First-principles data

WSeTe [C2/m], 55% unlike-species pairs, C2/m ordering by HSE06+D3(BJ) (remark: doubtful: it includes the strain energy of another functional's geometry) → energy relative to the C2/m ordering with 65% unlike pairs -1.618 meV/atom